Calculations on AlV2O4 (Imma) with r2SCAN+U yield a calculated bandgap of 1.12 eV.